Simulation summary

Crystal; Symmetry; System; Functional; Surface energy [J/m2]
Ca2Pd3Ga(01-12) surface; R-3m; -; r2SCAN; 1.09
CaAu2Si2; I4/mmm; (112) surface; r2SCAN; 0.92
fluorite-type PtAl2; Fm-3m; (111) surface; r2SCAN; 1.29
PdCu3(110) surface; Fm-3m; -; PBE; 1.32